First-principles data

crystal, system, functional, remark, result
"zinc and hafnium co-doped AlN, rocksalt phase, at 25% and 25% of the cation sites, respectively", "fully relaxed Al₂₄Zn₁₂Hf₁₂N₄₈ supercell, one special quasi-random structure", HSE06 on r2SCAN+rVV10 geometries, this method missed its lab check, calculated bandgap energy (counting any defect levels) 2.72 eV
the second intermediate in the aqueous cleavage of the Ge-O bond of Ge(OH)2F-OSiH3 (a cluster model of SiGe's oxide) by HF with H3O⁺, "3 further explicit waters, etchant at 1 mol/L, its parts already together, associative path; at this point: adduct", B3LYP-D4/C-PCM, -, distance between the central Ge and the leaving O 1.768 Å
"H₂S adsorption complex on OH-covered amorphous Ta₂O₅, with 4.7 OH groups/nm²", "non-dissociative adsorption, θ = 0.79 nm⁻²", r2SCAN+rVV10, "not checked against measurements; one small patch, and a learned potential made the glass; the surface is metastable, as it has a lower form", E_ad (negative values indicate attraction to the surface) -0.61 eV
SiH₂OH/Ru(101̄1), -, rev-vdW-DF2, "some starts fell apart, so it may be short-lived", nearest-neighbour Si_ads–Ru_surf distance 2.35 Å; nearest-neighbour H_ads–Ru_surf distance 1.69 Å; O-H bond length of the adsorbed species 0.97 Å; O-Si bond length of the adsorbed species 1.64 Å; longest Si-H bond length in the adsorbate 1.86 Å